PBEsol predicts that an isolated O adatom on clean anatase TiO<sub>2</sub>(101) (remark: the same calculation in r2SCAN+rVV10 missed its lab check on barriers) has an adatom migration barrier for hopping in the second most favourable direction of 1.410 eV.

PBEsol predicts that a single Co adatom on Cu(100) with 0.25 ML W substituted into the top layer (remark: not checked against measurements; a lower site may have been missed; the adatom is metastable, as it's lower once it enters or rearranges the surface; the adatom is partly embedded, or the surface buckles under it; probably depends on the cell's size; the added element's arrangement is assumed) has an adatom migration barrier for hopping in the second most favourable direction of 0.646 eV.